* V_O+NH near the interface of amorphous HfO2 on amorphous In2O3, 2.4 Å deep in a-In2O3, measured from interface 1: DFT-HSE06 (remark: one site in one model; shallow levels aren't counted; the passivant doesn't stay bonded at the defect; includes a wider rearrangement of the stack; its depth differs with its charge) thermodynamically stable charge state with EF at the valence band maximum of amorphous In2O3 4 e, stable charge state with the Fermi level at the conduction band minimum of a-In2O3 0.00 e